Q: What does DFT-r2SCAN give for interstitial P (P$_{i}$) in CoSi (P2$_1$3) (remark: not checked against measurements; a host atom left its site as it relaxed; may not be converged with the cell's size)?
A: The formation energy relative to the most stable P site in the extreme Co-rich limit, where a native defect has zero formation energy is 7.16 eV, the formation energy relative to the most stable P site in the extreme Si-rich limit, where a native defect has zero formation energy is 5.48 eV and the E$_f$ − E$_f$,min for P sites at mid-range chemical potentials is 6.32 eV.

Q: What does HSE06-D3(BJ)//r²SCAN+rVV10 give for the reaction SiHCl3(g) → SiHCl2* + Cl* (dissociative adsorption) at the two atoms of one dimer (bare Si and bare Si) on otherwise Br-terminated Si(001)-(2×1) (periodic surface cell, 2.36 nm²) (remark: r2SCAN+rVV10 missed its lab check on barriers)?
A: The activation energy from the adsorbed state is 0.27 eV, the E$_{TS}$ relative to separated reactants is -0.51 eV, the E$_a$,rev is 1.69 eV and the energetic span δE, max(E$_j$ − E$_i$) with state j after state i is 0.27 eV.